Calculated properties

Li4NCl (R-3m) (-3% biaxial (0001) strain at constant perpendicular cell length) was studied in DFT-PBEsol, where its mean electron effective mass equals 0.41 m_e.
lonsdaleite (C) (P63/mmc) (under an applied pressure of 4 GPa) was studied in LDA (VWN), where its mean electron effective mass equals 0.37 m_e. Experimentally, C (diamond, Fd-3m) at ambient pressure has an electron mass of 0.386 m_e (single crystal, conductivity, time-resolved cyclotron resonance).
Within LAK, Ce3HfO8 (P4/mmm) (remark: doubtful) is found to have a mean electron effective mass of 7.13 m_e.
YScInN3 (I4mm) was studied in r2SCAN+rVV10 (remark: doubtful), where its mean electron effective mass equals 0.33 m_e.
ZrCl4 (P2/c) (under an applied pressure of 2 GPa) was studied in r2SCAN+D3(BJ), where its mean electron effective mass equals 2.26 m_e.
Within r2SCAN+D3(BJ), AlGaP2 (P3m1) is found to have a mean electron effective mass of 0.36 m_e.
Cs2NaInCl6 (Fm-3m) (-1.6% isotropic strain within the (001) plane) was studied in optB88-vdW, where its mean electron effective mass equals 0.44 m_e.
Within DFT-PBE, Na2TaNbO6 (Cm) is found to have a mean electron effective mass of 0.48 m_e.
Within DFT-PBEsol, a freestanding sheet of GeSe (uniaxial strain of +0.8% in the sheet plane, transverse to the shortest primitive vector) (remark: doubtful: the k-points may have missed a band edge, or a crossing of bands) is found to have a mean electron effective mass of 0.31 m_e.
Within DFT-r2SCAN, cubic BaZrO3 (Pm-3m) (+3% biaxial (001) strain at constant perpendicular cell length) is found to have a mean electron effective mass of 0.54 m_e.
Within DFT-r2SCAN, Ba3ZrSn2O9 (Cmmm) (same cell size and shape as Ba3ZrTi2O9) is found to have a mean electron effective mass of 0.35 m_e.
Within WC, TiSi2O6 (C2) (remark: doubtful) is found to have a mean electron effective mass of 4.95 m_e.
Within PBE+D3, Al8Se5S3 (Pm) (remark: doubtful) is found to have a mean electron effective mass of 0.50 m_e.
Al3As2Sb (P3m1) was studied in RPBE, where its mean electron effective mass equals 0.11 m_e.
HgCd2Zn2S5 (R3m) (+3% biaxial strain in the (0001) plane, other dimensions held) was studied in DFT-PBE, where its mean electron effective mass equals 0.09 m_e.
Within DFT-PBE, ScNbO4 (P-4m2) (under an applied pressure of 12 GPa) (remark: doubtful) is found to have a mean electron effective mass of 0.58 m_e.
cubic perovskite CsZnF3 was studied in DFT-r2SCAN, where its mean electron effective mass equals 0.42 m_e.
ZrTiO4 (P2/c) (-1% biaxial strain in the (010) plane) was studied in DFT-r2SCAN, where its mean electron effective mass equals 0.75 m_e.
Within SCAN, HfTiO4 (I-4m2) (+0.5% isotropic strain within the (110) plane) is found to have a mean electron effective mass of 0.82 m_e.
Lu2GaAlO6 (C2/m) was studied in DFT (LDA), where its mean electron effective mass equals 0.40 m_e.
Within RPBE, ScSi2NbO8 (I-4m2) (+1.2% isotropic strain within the (001) plane) (remark: doubtful) is found to have a mean electron effective mass of 2.15 m_e.
Within r2SCAN+D3(BJ), GaCu2InO4 (P-3m1) is found to have a mean electron effective mass of 0.49 m_e.
Within DFT-PBE, 6H-ZnS (P63mc) is found to have a mean electron effective mass of 0.17 m_e. Experimentally, ZnS (phase not stated) has an electron mass of 0.28 m_e (at Γ).
CsTlCl3 (Fm-3m) was studied in DFT (LDA), where its mean electron effective mass equals 0.29 m_e.